Calculated properties

SCAN predicts that Rb2CdHfS4 (space group P-6m2) (remark: doubtful: it includes the strain energy of another functional's geometry) has a formation energy per atom of -1.02 eV per atom.
SevenNet-l3i5 (machine-learned potential) gives MgLa$_2$GeO$_6$ (space group P4/mmm, tetragonal) a cell volume per atom of 11.9 Å³ per atom.
LDA predicts that a sheet of InGaSSe (+1% biaxial strain in its plane) (remark: doubtful) has an electron affinity (EA) of 4.79 eV.
r2SCAN gives Tl$_3$NSe$_3$ (space group R3m, rhombohedral) a cell volume per atom of 26.6 Å³ per atom.
HSE06@PBE predicts that farringtonite (Mg$_3$P$_2$O$_8$) has a calculated bandgap energy of 6.92 eV.
LDA gives Hf3ZrSe8 (space group C2/m) (P-3m1 order) (remark: doubtful: it includes the strain energy of another functional's geometry) a configurational energy (C2/m ordering taken as zero) of 0.096 meV per atom.
PBEsol gives Cd$_2$ZnO$_3$ (cadmium zinc oxide) (space group C2/m, monoclinic) (at the lattice parameters of Sn$_2$ZnO$_3$) an electronic DOS in a window of about ±0.4 eV centered on the Fermi energy of 0.335 states/eV per atom.
PBE gives c-BP ((001) biaxial strain, ε = +1.6%) a calculated bandgap energy of 0.94 eV. When unstrained BP (adamantine, F-43m) is measured, the band gap is 2.0 eV (300 K).
rVV10 predicts that Bi2InSbS6 (space group R3m) has a cell volume per atom of 25.4 Å³ per atom.
rVV10 predicts that AuAlBr4 (space group R-3m) has a cell volume per atom of 26.5 Å³ per atom.
PBE+U gives ScCuS$_2$ (scandium copper sulfide) (space group P3m1, trigonal) a CBM effective mass of 0.87 m₀.
MACE-MPA-0 (machine-learned potential) gives intermetallic Ag$_2$In (space group Cm, monoclinic) (+2.4% biaxial strain in (001), no Poisson relaxation) an E$_{strain}$ of 8.646 meV per atom and an average in-plane stress (tensile positive) of 2.721 GPa.